baddeleyite-type HfO2, oxygen–hafnium divacancy (V_O–V_Hf), O site (3 × Hf, 2.04–2.14 Å), q = -2; r2SCAN (remark: such values missed their lab check, which had only other elements; the frozen core may make Hf's shifts 10 to 20% too large); Hf 4f binding energy shift relative to defect-free bulk in the initial-state approximation (single atom 2.7 Å from the defect centre): -0.47 eV; Hf 4f binding energy shift relative to defect-free bulk in the initial-state approximation (single atom 3.1 Å from the defect centre): -0.05 eV; mean initial-state Hf 4f binding energy shift of 2 atoms at 3.7 Å from the defect centre, relative to the pristine crystal: -0.79 eV; Hf 4f binding energy shift relative to defect-free bulk in the initial-state approximation (single atom 4.3 Å from the defect centre): -0.63 eV
ZrHfO4 (Pc, #7), vacancy–aluminum defect pair (V_O–Al_Zr), +1 charge state, polar o-phase, Hf and Zr ordered on alternate (001) planes, O site with O–Zr = 2.04–2.16 Å (×2) and O–Hf = 2.13 Å (×1); r2SCAN (remark: such values missed their lab check, which had only other elements; the frozen core may make Hf's shifts 10 to 20% too large); Hf 4f binding energy shift relative to defect-free bulk in the initial-state approximation (single atom 3.2 Å from the defect centre): 0.24 eV; Hf 4f binding energy shift relative to defect-free bulk in the initial-state approximation (single atom 3.9 Å from the defect centre): 0.02 eV; Hf 4f binding energy shift relative to defect-free bulk in the initial-state approximation (single atom 5.6 Å from the defect centre): 0.37 eV